DFT results

- amorphous GeO2, one H2 molecule, at one cell's lowest site, centred 3.03 Å from the nearest atom of the undisturbed glass, closest contact H to O 2.83 Å: r2SCAN+rVV10 (remark: not checked against measurements; a learned potential made the glass) E(host + dissolved gas) − E(host) − E(free gas) -0.11 eV, ZPE correction to the solution energy 0.06 eV